{"formula": "WSi2", "sg": "I4/mmm", "case": "interstitial P", "xc": "RPBE + defect scattering theory", "remark": "not checked against measurements; only the initial slope, as a whole at.% may add far less; may not be converged with the cell's size; a host atom left its site as it relaxed", "Tr(Δρ0)/(3c) (c → 0) [μΩ cm per at.%]": 74.3}
{"formula": "Al3Ni", "sg": "Pnma", "case": "interstitial N", "xc": "r2SCAN + defect scattering theory", "remark": "not checked against measurements", "Tr(Δρ0)/(3c) (c → 0) [μΩ cm per at.%]": 28.6, "dρ_0,a/dc (c → 0) [μΩ cm per at.%]": 29.6, "specific residual resistivity along the b axis (dilute limit) [μΩ cm per at.%]": 24.5, "out-of-plane (c-axis) residual resistivity per at.%, dilute limit [μΩ cm per at.%]": 31.7}